| formula | space group | method | shortest interatomic distance [angstrom] |
|---|---|---|---|
| YAl3O6 | #15 | HSE | 1.737 |
| PtNiGe2 | #11 | r²SCAN | 2.330 |
| Sn2SiGe2 | #12 | r²SCAN | 2.599 |
| Ni4Au2Sn7 | #12 | r²SCAN | 2.587 |
| In2Al3P3As2 | #8 | HSE | 2.367 |
| LaZnGa3 | #11 | GGA-PBEsol | 2.458 |
| Ni3GeSi2 | #11 | r²SCAN | 2.329 |
| Ga2Al3AsSb4 | #8 | HSE | 2.475 |
| yttrium pentaphosphide (YP5) | #11 | r²SCAN | 2.160 |
| NiV2Se4 | #12 | r²SCAN | 2.405 |
| Cd4S3Te | #8 | HSE | 2.543 |
| Rb2CdSbH | #11 | r²SCAN | 1.865 |
| FeAuSb4 | #10 | r²SCAN | 2.450 |
| Co2Pt4CuAl | #8 | r²SCAN | 2.573 |
| IrPt2B2 | #12 | r²SCAN | 1.989 |
| W3Ag2 | #12 | GGA-PBEsol | 2.647 |
| V2Pd5 | #15 | r²SCAN | 2.644 |
| CsAuTeSe2 | #15 | HSE | 2.418 |
| CoMnS3 | #11 | GGA-PBEsol | 2.170 |
| Ge3Se4 | C2/m | r²SCAN | 2.591 |
| La5YSb6 | #12 | r²SCAN | 3.185 |
| Ba2SrIn2As4 | #12 | GGA-PBEsol | 2.602 |
| Ca2Ti2SnO8 | #12 | r²SCAN | 1.899 |
| Sc5S6 | #12 | r²SCAN | 2.572 |